Relaxed structures from a DFT study of Al on Ga's site next to a vacancy of Ga in GaN (P63mc)

They can include metastable forms, forms that only their symmetry keeps from distorting, and reference structures, such as a clean host or a free molecule. Many lattices were held, and may come from another functional. Learned potentials proposed many of the starting structures, and made any amorphous part.

A supercell with the defect (1 Al, 34 Ga and 36 N atoms, charge -2, net moment 1 μB), relaxed in r2SCAN:
71
Lattice="-7.9599 2.7574 5.1846 7.9599 -2.7574 5.1846 4.7759 8.2721 5.1846" pbc="T T T"
N -0.011 1.85 1.898
Ga 1.578 0.879 2.534
Ga -1.589 0.934 2.595
N -1.568 0.928 4.543
N 4.773 0.924 4.54
N 1.596 0.95 4.534
N 0.004 3.689 4.541
N 6.406 -1.798 4.56
N -3.184 3.673 4.551
N 3.189 3.678 4.552
Ga 4.782 -0.917 5.183
Ga -3.232 1.814 5.173
Ga 0.009 1.839 5.184
Ga 3.178 1.834 5.187
Ga 6.364 1.836 5.192
Ga -1.601 4.589 5.188
Ga 1.598 4.601 5.192
Ga 4.8 4.587 5.211
Ga 3.192 7.403 5.21
N 4.78 -0.91 7.125
N -3.181 1.834 7.14
N -0.007 1.839 7.122
N 3.189 1.833 7.13
N 6.365 1.842 7.148
N -4.775 4.598 7.138
N -1.59 4.589 7.145
N 1.589 4.587 7.149
N 7.966 4.583 7.144
N -0.006 7.338 7.128
N 4.77 4.589 7.152
N 3.169 7.357 7.152
N 6.348 7.342 7.274
Ga 7.918 6.454 7.736
Ga -1.591 0.93 7.781
Ga 1.588 0.913 7.839
Ga 4.769 0.915 7.785
Ga 7.962 0.908 7.768
Ga -3.196 3.669 7.768
Ga -0.001 3.657 7.802
Ga 3.184 3.66 7.796
Ga 6.373 3.683 7.782
Ga 9.558 3.681 7.779
Ga -4.768 6.425 7.779
Ga -1.588 6.432 7.783
Ga 1.583 6.435 7.796
Ga 4.8 6.454 7.772
Ga -0.002 9.194 7.819
N 1.528 1.104 9.691
N 3.207 3.669 9.742
N 6.372 3.675 9.734
N 9.561 3.685 9.737
N -1.592 6.425 9.737
N 1.596 6.388 9.743
N 7.985 6.427 9.734
N -3.367 9.093 9.651
N 0.117 9.103 9.676
N -0.029 3.652 9.76
N 4.759 6.427 9.757
Ga 6.375 7.365 10.322
Al 0.021 1.832 10.358
Ga 3.129 1.782 10.357
Ga 1.594 4.558 10.367
Ga 4.774 4.596 10.373
Ga 7.962 4.604 10.372
Ga 0.001 7.383 10.364
Ga 3.17 7.356 10.36
N 1.599 4.591 12.33
N 4.782 4.592 12.326
N 3.182 7.362 12.32
N 6.38 7.362 12.295
Ga 4.807 6.456 12.929

A supercell with the defect (1 Al, 34 Ga and 36 N atoms, charge -2, net moment 1 μB), relaxed in HSE06:
71
Lattice="-7.9599 2.7574 5.1846 7.9599 -2.7574 5.1846 4.7759 8.2721 5.1846" pbc="T T T"
N -0.008 1.851 1.903
Ga 1.581 0.878 2.537
Ga -1.587 0.936 2.596
N -1.56 0.928 4.543
N 4.775 0.927 4.54
N 1.598 0.951 4.541
N 0.005 3.689 4.542
N 6.405 -1.8 4.559
N -3.182 3.675 4.551
N 3.187 3.677 4.552
Ga 4.784 -0.913 5.183
Ga -3.229 1.813 5.17
Ga 0.012 1.84 5.184
Ga 3.178 1.832 5.188
Ga 6.366 1.837 5.191
Ga -1.601 4.589 5.187
Ga 1.597 4.6 5.192
Ga 4.797 4.568 5.215
Ga 3.175 7.41 5.215
N 4.784 -0.907 7.125
N -3.18 1.835 7.141
N -0.008 1.842 7.123
N 3.192 1.835 7.13
N 6.367 1.844 7.148
N -4.773 4.597 7.139
N -1.589 4.591 7.145
N 1.591 4.588 7.149
N 7.966 4.584 7.145
N -0.005 7.337 7.128
N 4.771 4.59 7.153
N 3.171 7.357 7.153
N 6.35 7.342 7.299
Ga 7.92 6.455 7.738
Ga -1.59 0.931 7.779
Ga 1.589 0.917 7.84
Ga 4.771 0.917 7.785
Ga 7.963 0.909 7.767
Ga -3.194 3.67 7.767
Ga 0 3.658 7.801
Ga 3.184 3.66 7.797
Ga 6.376 3.684 7.782
Ga 9.557 3.681 7.776
Ga -4.769 6.423 7.777
Ga -1.586 6.432 7.782
Ga 1.584 6.435 7.797
Ga 4.802 6.454 7.777
Ga 0.003 9.194 7.822
N -3.4 9.074 9.639
N 1.534 1.114 9.687
N 3.21 3.675 9.742
N 6.373 3.676 9.735
N 9.559 3.684 9.737
N -1.591 6.427 9.737
N 1.6 6.387 9.743
N 7.989 6.426 9.74
N 0.133 9.098 9.672
N -0.029 3.661 9.759
N 4.76 6.427 9.764
Ga 6.378 7.366 10.321
Al 0.027 1.835 10.356
Ga 3.129 1.786 10.355
Ga 1.596 4.56 10.366
Ga 4.775 4.595 10.371
Ga 7.961 4.605 10.373
Ga 0.006 7.387 10.362
Ga 3.17 7.358 10.357
N 1.6 4.592 12.331
N 4.782 4.589 12.325
N 3.18 7.363 12.319
N 6.38 7.362 12.3
Ga 4.804 6.454 12.906

A supercell with the defect (1 Al, 34 Ga and 36 N atoms, charge -2, net moment 1 μB), relaxed in PBEsol:
71
Lattice="-7.9599 2.7574 5.1846 7.9599 -2.7574 5.1846 4.7759 8.2721 5.1846" pbc="T T T"
N -0.013 1.847 1.907
Ga 1.583 0.896 2.547
Ga -1.594 0.924 2.589
N -1.572 0.926 4.539
N 1.589 0.941 4.539
N 4.768 0.916 4.544
N -0.002 3.685 4.541
N 6.395 -1.809 4.559
N -3.185 3.673 4.553
N 3.178 3.657 4.552
Ga 4.78 -0.927 5.185
Ga -3.213 1.822 5.184
Ga 0.006 1.839 5.184
Ga 3.174 1.829 5.189
Ga 6.354 1.84 5.189
Ga -1.601 4.592 5.187
Ga 1.599 4.6 5.183
Ga 4.783 4.629 5.181
Ga 3.218 7.365 5.181
N 4.771 -0.917 7.133
N -3.179 1.836 7.143
N -0.006 1.836 7.125
N 3.182 1.827 7.135
N 6.36 1.839 7.145
N -4.773 4.601 7.138
N -1.591 4.587 7.144
N 1.585 4.587 7.143
N 4.766 4.589 7.138
N 7.96 4.582 7.143
N -0.01 7.342 7.133
N 3.17 7.354 7.14
N 6.371 7.353 7.298
Ga 4.796 6.449 7.746
Ga -1.59 0.922 7.783
Ga 1.583 0.902 7.834
Ga 4.766 0.913 7.785
Ga 7.958 0.91 7.769
Ga -3.195 3.671 7.774
Ga -0.001 3.658 7.799
Ga 3.183 3.663 7.785
Ga 6.363 3.683 7.776
Ga 9.557 3.679 7.784
Ga -4.767 6.432 7.784
Ga -1.595 6.433 7.782
Ga 1.585 6.435 7.785
Ga 7.936 6.445 7.751
Ga -0.021 9.196 7.811
N 1.541 1.118 9.693
N 3.198 3.675 9.734
N 6.362 3.675 9.729
N 9.537 3.683 9.737
N -1.602 6.425 9.735
N 1.592 6.392 9.736
N 4.757 6.428 9.733
N 7.977 6.424 9.742
N -3.342 9.107 9.654
N 0.143 9.09 9.68
N -0.034 3.657 9.757
Ga 6.364 7.358 10.332
Al 0.007 1.83 10.36
Ga 3.141 1.798 10.363
Ga 1.588 4.561 10.366
Ga 4.769 4.599 10.368
Ga 7.954 4.598 10.373
Ga -0.008 7.362 10.369
Ga 3.169 7.352 10.357
N 1.595 4.59 12.327
N 4.779 4.585 12.311
N 3.171 7.364 12.306
N 6.362 7.354 12.3
Ga 4.779 6.441 12.976

A supercell with the defect (1 Al, 34 Ga and 36 N atoms, charge -2, net moment 1 μB), relaxed in RPBE:
71
Lattice="-7.9599 2.7574 5.1846 7.9599 -2.7574 5.1846 4.7759 8.2721 5.1846" pbc="T T T"
N -0.016 1.847 1.897
Ga 1.58 0.888 2.531
Ga -1.595 0.925 2.587
N -1.583 0.928 4.539
N 1.586 0.94 4.527
N 4.765 0.916 4.547
N -0.001 3.685 4.541
N 6.402 -1.803 4.562
N -3.19 3.674 4.554
N 3.184 3.664 4.554
Ga 4.779 -0.929 5.186
Ga -3.228 1.823 5.185
Ga 0.003 1.837 5.183
Ga 3.17 1.831 5.189
Ga 6.356 1.834 5.191
Ga -1.603 4.591 5.188
Ga 1.601 4.603 5.184
Ga 4.792 4.636 5.181
Ga 3.238 7.37 5.181
N 4.764 -0.92 7.136
N -3.178 1.835 7.144
N -0.003 1.833 7.126
N 3.174 1.825 7.138
N 6.359 1.837 7.147
N -4.774 4.601 7.139
N -1.59 4.586 7.146
N 1.584 4.588 7.145
N 4.767 4.587 7.139
N 7.962 4.582 7.145
N -0.009 7.347 7.136
N 3.172 7.355 7.14
N 6.373 7.351 7.232
Ga 7.929 6.449 7.741
Ga 4.804 6.453 7.735
Ga -1.589 0.922 7.785
Ga 1.58 0.895 7.848
Ga 4.763 0.913 7.785
Ga 7.958 0.907 7.768
Ga -3.196 3.671 7.775
Ga 0 3.655 7.801
Ga 3.182 3.663 7.785
Ga 6.364 3.682 7.778
Ga 9.559 3.681 7.785
Ga -4.767 6.432 7.785
Ga -1.594 6.432 7.782
Ga 1.587 6.437 7.785
Ga -0.03 9.2 7.821
N 1.528 1.068 9.718
N 3.195 3.67 9.736
N 6.366 3.675 9.732
N 9.551 3.688 9.74
N -1.599 6.42 9.735
N 1.588 6.397 9.738
N 4.76 6.429 9.725
N 7.975 6.427 9.733
N -3.285 9.135 9.673
N 0.088 9.118 9.702
N -0.031 3.641 9.762
Ga 6.364 7.359 10.332
Al 0.009 1.824 10.362
Ga 3.13 1.788 10.363
Ga 1.585 4.561 10.367
Ga 4.769 4.599 10.367
Ga 7.96 4.601 10.373
Ga -0.014 7.37 10.37
Ga 3.171 7.352 10.357
N 1.594 4.591 12.329
N 4.78 4.589 12.313
N 3.177 7.362 12.309
N 6.362 7.356 12.295
Ga 4.786 6.443 12.983
